First-principles data

B3LYP-D4/C-PCM gives the fourth transition state in the aqueous cleavage of the Mo-O bond of MoO2(OH)-OMoO2OH (a cluster model of MoO3) by HF2⁻ (2 further explicit waters, etchant at 1 mol/L, a path on which the metal first binds the new group; at this point: Mo-O breaks) a Mo–O distance to the leaving group of 3.361 angstrom and an unsigned wavenumber of the imaginary mode of 55 1/cm.